Simulation summary

When Zr on Al's site next to Zr on Al's site in wurtzite AlN (P63mc) (charge -1, spin 1/2, about Cs symmetry) is calculated with PBEsol on HSE06 geometries, the N↑ − N↓ summed over all Al atoms is 0.21 electrons, the N↑ − N↓ summed over all N atoms is 0.28 electrons and the N↑ − N↓ summed over all Zr atoms is 0.52 electrons.
We ran HSE06 on the carbon-gallium pair (C$_{O}$–Ga$_{Al}$) in corundum (Al$_2$O$_3$) (+1 charge state, S = 1/2, symmetry close to C1) (remark: this charge is never the stable one) and found that its N↑ − N↓ summed over all Al atoms is 0.07 electrons, its N↑ − N↓ summed over all C atoms is 0.66 electrons, its N↑ − N↓ summed over all Ga atoms is 0.03 electrons and its N↑ − N↓ summed over all O atoms is 0.23 electrons.